PBEsol predicts that LaAg2SnGe (space group I4mm) (remark: without LO-TO splitting) has a highest Γ-point phonon frequency of 226 cm^-1.